According to DFT-r2SCAN, Al4Rh2Mn (space group #123) has a compression modulus of 137 GPa. According to MACE-MPA-0 (machine-learned potential), Co8TiNb2Ta (space group #156) has a compression modulus of 202 GPa. At the PET-OMat-S (machine-learned potential) level, Tl4Sb3PS4 (space group #8) shows a compression modulus of 17 GPa. At the PET-OMAD-S (machine-learned potential) level, CuRhSc2 (space group #225) shows a compression modulus of 115 GPa. According to MACE-MPA-0 (machine-learned potential), WTaC2 (space group #44) (constrained to the TaWN2 lattice) has a compression modulus of 530 GPa. According to MACE-MPA-0 (machine-learned potential), Na2BaSiS3Se (space group #1) has a compression modulus of 27 GPa. According to DFT-r2SCAN, Cd2Cu2Ba2O5 (space group #12) has a compression modulus of 86 GPa. According to DFT-PBEsol, TaTi4C5 (space group #87) (constrained to the Zr4TaC5 lattice) has a compression modulus of 113 GPa. At the DFT-r2SCAN level, AgK2Cl (space group #63) shows a compression modulus of 15 GPa. At the DFT-PBEsol level, Ag4PtSc5 (space group #123) shows a compression modulus of 101 GPa. At the EAM (force field) level, NiAuPt4Co2 (space group #99) shows a compression modulus of 216 GPa. According to MEAM (force field), NiCoFe5 (space group #8) has a compression modulus of 186 GPa. At the DFT-PBEsol level, ordered GaP0.2As0.6Sb0.2 (space group #44) shows a compression modulus of 67 GPa. According to DFT-HSE06, In3Cu2Co2Sb3 (space group P3m1) has a compression modulus of 84 GPa. According to DFT-r2SCAN, PbCdKCs (space group #40) has a compression modulus of 13 GPa. According to MACE-MPA-0+D3(BJ) (machine-learned potential), Pb2Zn2GeO8 (space group #12) has a compression modulus of 64 GPa. At the PET-OMat-S (machine-learned potential) level, PtPd2Ni6 (space group C2/m) shows a compression modulus of 194 GPa. At the DFT-HSE06 level, PtPdAgGa (space group P4mm) shows a compression modulus of 149 GPa. According to MACE-MPA-0 (machine-learned potential), Fe5Ga2Ge (space group I4/mmm) has a compression modulus of 146 GPa. At the DFT-PBEsol level, Co2MnMg (space group #166) (constrained to the MgMnRh2 lattice) (remark: doubtful) shows a compression modulus of 62 GPa. At the CHGNet 0.3.0 (machine-learned potential) level, CuMg2 (space group #225) (constrained to the Mg2Ni lattice) shows a compression modulus of 59 GPa. At the DFT-PBEsol level, CuRu8 (space group #139) shows a compression modulus of 310 GPa. According to rVV10, C16H24I4CuN2 (space group #5) has a compression modulus of 11 GPa. At the DFT-r2SCAN level, Pt6Cu3AlIn2 (space group C2/m) shows a compression modulus of 197 GPa.